## bond-breaking step MoBr₂* → MoBr* + Br* on boron-precovered molybdenum (110), 23.2 B nm⁻², lateral cell area: 1.12 nm²
harmonic transition-state theory on r2SCAN+rVV10//rev-vdW-DF2 results
remark: the same calculation in rev-vdW-DF2 missed its lab check on clean surfaces' barriers; no saddle, as the path falls straight to the products
log10 of the forward rate constant in s⁻¹ (200 °C): 12.3
log10 of the forward rate constant in s⁻¹ (300 °C): 12.3
log10 of the forward rate constant in s⁻¹ (400 °C): 12.3
log10 of the backward rate constant in s⁻¹ (300 °C, per site at unit coverages): 8.4

## the reaction Rh(cod)(Cp)* → Rh(Cp)* + cod* on Rh(111), cod: 1,5-cyclooctadiene
harmonic transition-state theory on optB88-vdW//rev-vdW-DF2 results
remark: the same calculation in rev-vdW-DF2 missed its lab check on barriers; DFT didn't follow the whole path
log10 of the forward rate constant in s⁻¹ (200 °C): -1.8
log10 of the forward rate constant in s⁻¹ (300 °C): 0.9
log10 of the forward rate constant in s⁻¹ (400 °C): 2.9
log10 of the backward rate constant in s⁻¹ (300 °C, per site at unit coverages): -10.5
log10 of the reaction probability per collision from the gas (300 °C): -3.8

## CHNH₂* → CHNH* + H* on Ni(111)
harmonic transition-state theory on rev-vdW-DF2 results
remark: this method missed its lab check on barriers
log10 of the forward rate constant in s⁻¹ (200 °C): 5.9
log10 of the forward rate constant in s⁻¹ (300 °C): 7.3
log10 of the forward rate constant in s⁻¹ (400 °C): 8.2
log10 of the backward rate constant in s⁻¹ (300 °C, per site at unit coverages): 2.9

## step in which adsorbed CH₃C(O)CHCCHC and adsorbed O react to give adsorbed CH₂C(O)CHCCHC and adsorbed OH on Ir(111)
harmonic transition-state theory on RPBE//rev-vdW-DF2 results
remark: the barrier may be too low, as DFT didn't follow the whole path
log10 of the forward rate constant in s⁻¹ (200 °C, per site at unit coverages): 0.0
log10 of the forward rate constant in s⁻¹ (300 °C, per site at unit coverages): 2.1
log10 of the forward rate constant in s⁻¹ (400 °C, per site at unit coverages): 3.5
log10 of the backward rate constant in s⁻¹ (300 °C, per site at unit coverages): 6.3

## C₂H₅* ⟶ CH₃CH* + H* at the Al-terminated (110) facet of γ-phase TiAl
harmonic transition-state theory on RPBE//rev-vdW-DF2 results
log10 of the forward rate constant in s⁻¹ (200 °C): 1.4
log10 of the forward rate constant in s⁻¹ (300 °C): 3.3
log10 of the forward rate constant in s⁻¹ (400 °C): 4.6
log10 of the backward rate constant in s⁻¹ (300 °C, per site at unit coverages): 2.9

## fragmentation of surface-bound Mo(NH₂)(CO) into surface-bound Mo(NH₂) and CO on the (001) face of beta-Mo₂N terminated by molybdenum and nitrogen
harmonic transition-state theory on optB88-vdW//rev-vdW-DF2 results
remark: the same calculation in rev-vdW-DF2 missed its lab check on barriers
log10 of the forward rate constant in s⁻¹ (200 °C): 6.8
log10 of the forward rate constant in s⁻¹ (300 °C): 8.0
log10 of the forward rate constant in s⁻¹ (400 °C): 8.8

## CNC(CH₃)NC(ads) → CH₃CNC(ads) + CN(ads) on Ru(0001)
harmonic transition-state theory on RPBE//rev-vdW-DF2 results
log10 of the forward rate constant in s⁻¹ (200 °C): -7.0
log10 of the forward rate constant in s⁻¹ (300 °C): -3.7
log10 of the forward rate constant in s⁻¹ (400 °C): -1.3
log10 of the backward rate constant in s⁻¹ (300 °C, per site at unit coverages): 3.3

## reaction H2* + F* → HF* + H* on Si-terminated C49-TiSi2(021) (axes a < c < b)
harmonic transition-state theory on r2SCAN+rVV10//rev-vdW-DF2 results
remark: the same calculation in rev-vdW-DF2 missed its lab check on barriers
log10 of the forward rate constant in s⁻¹ (200 °C, per site at unit coverages): -3.6
log10 of the forward rate constant in s⁻¹ (300 °C, per site at unit coverages): -1.4
log10 of the forward rate constant in s⁻¹ (400 °C, per site at unit coverages): 0.1
log10 of the backward rate constant in s⁻¹ (300 °C, per site at unit coverages): 7.7

## surface dissociation step AlH₃F* + * → AlH₃* + F* on Al/Ir-terminated IrAl(110)
harmonic transition-state theory on rev-vdW-DF2 results
remark: this method missed its lab check on barriers
log10 of the forward rate constant in s⁻¹ (200 °C): -0.4
log10 of the forward rate constant in s⁻¹ (300 °C): 2.0
log10 of the forward rate constant in s⁻¹ (400 °C): 3.7

## cyclo[CH₂CH₂CH₂CH₂CH₂CH₂]* → cyclo[CH₂CH₂CH₂CH₂CH₂CH]* + H* on W(110)
harmonic transition-state theory on rev-vdW-DF2 results
remark: this method missed its lab check on barriers
log10 of the forward rate constant in s⁻¹ (200 °C): 6.8
log10 of the forward rate constant in s⁻¹ (300 °C): 7.8
log10 of the forward rate constant in s⁻¹ (400 °C): 8.5
log10 of the backward rate constant in s⁻¹ (300 °C, per site at unit coverages): 4.3
log10 of the reaction probability per collision from the gas (300 °C): -1.9

## surface dissociation step AlCl₄* + * → AlCl₃* + Cl* on Al/Co-terminated CoAl(110)
harmonic transition-state theory on RPBE//rev-vdW-DF2 results
remark: a bond is so stretched that an adsorbate may be little more than its pieces; the barrier may be too low, as DFT didn't follow the whole path
log10 of the forward rate constant in s⁻¹ (200 °C): 8.1
log10 of the forward rate constant in s⁻¹ (300 °C): 8.9
log10 of the forward rate constant in s⁻¹ (400 °C): 9.4

## reaction Ta(NH3)Cp(CO)2* → TaCp(CO)2* + NH3* on N-terminated ε-TaN(10-11)
harmonic transition-state theory on r2SCAN+rVV10//rev-vdW-DF2 results
remark: the same calculation in rev-vdW-DF2 missed its lab check on barriers; a bond is so stretched that an adsorbate may be little more than its pieces; a pose with a barely broken bond is lower; the barrier may be far too high, as the path may not begin at the reactant's lowest pose; only an estimate, as no saddle converged
log10 of the forward rate constant in s⁻¹ (200 °C): 10.6
log10 of the forward rate constant in s⁻¹ (300 °C): 11.1
log10 of the forward rate constant in s⁻¹ (400 °C): 11.5

## reaction cyclo[CH(SiI)CHCHCHCH]* → (Cp)* + SiI* on Sc/Si-terminated ScSi(010) (axes c < a < b)
harmonic transition-state theory on r2SCAN+rVV10//rev-vdW-DF2 results
remark: the same calculation in rev-vdW-DF2 missed its lab check on barriers; the path may rise further; a lower path, on which other bonds change too, may exist; the barrier may be far too high, as the path may not begin at the reactant's lowest pose; only an estimate, as no saddle converged
log10 of the forward rate constant in s⁻¹ (200 °C): 2.6
log10 of the forward rate constant in s⁻¹ (300 °C): 4.2
log10 of the forward rate constant in s⁻¹ (400 °C): 5.3

## elementary step cyclo[CH₂CH₂CH₂CH₂CH₂]* → cyclo[CH₂CH₂CH₂CH₂CH]* + H* on the Al/Sc-terminated Al₃Sc(111) surface
harmonic transition-state theory on RPBE//rev-vdW-DF2 results
remark: the reactant is unbound in this method, so this means little
log10 of the forward rate constant in s⁻¹ (200 °C): -1.4
log10 of the forward rate constant in s⁻¹ (300 °C): 1.0
log10 of the forward rate constant in s⁻¹ (400 °C): 2.7

## conversion of adsorbed TiBr₄ and adsorbed AlH₂ into adsorbed AlH₂Br and adsorbed TiBr₃ on Al-terminated Al₃Ti(110)
harmonic transition-state theory on r2SCAN+rVV10//rev-vdW-DF2 results
remark: the same calculation in rev-vdW-DF2 missed its lab check on barriers; may include the slab's own magnetism; the program warned about an electronic state
log10 of the forward rate constant in s⁻¹ (200 °C, per site at unit coverages): 10.8
log10 of the forward rate constant in s⁻¹ (300 °C, per site at unit coverages): 11.2
log10 of the forward rate constant in s⁻¹ (400 °C, per site at unit coverages): 11.4
log10 of the backward rate constant in s⁻¹ (300 °C, per site at unit coverages): 9.5

## elementary step Ni(CH₃N(CH₃)CH₂C(CH₃)O)(ads) → Ni(ads) + CH₃N(CH₃)CH₂C(CH₃)O(ads) on the mixed Ni/Si-terminated NiSi(111) surface
harmonic transition-state theory on rev-vdW-DF2 results
remark: this method missed its lab check on barriers; the barrier may be too low, as DFT didn't follow the whole path
log10 of the forward rate constant in s⁻¹ (200 °C): 5.4
log10 of the forward rate constant in s⁻¹ (300 °C): 6.8
log10 of the forward rate constant in s⁻¹ (400 °C): 7.7
log10 of the backward rate constant in s⁻¹ (300 °C, per site at unit coverages): 4.2